DFT results

MACE-MPA-0 (machine-learned potential) predicts that BrHg2Sb in P3m1 (remark: without LO-TO splitting) has a highest optical phonon frequency at Γ of 105 cm-1.

PBEsol predicts that BaO6PbZr2 in I4mm (ε = +1% along [100], all other strain components zero) (remark: doubtful) has a hole effective mass m_h* harmonically averaged over directions of 1.450 m_e.